formula	symmetry	theory	V/N [A^3/atom]
PbCdS2	P4/mmm	PET-MAD-S 1.6 (machine-learned potential)	23.7
CeIrAl4Si2	P4/mmm	PBEsol	17.5
YAu2Cu3O6	C2/m	MACE-MPA-0 (machine-learned potential)	15.3
RuCo2NiGe2	P3m1	PET-OMat-S (machine-learned potential)	12.3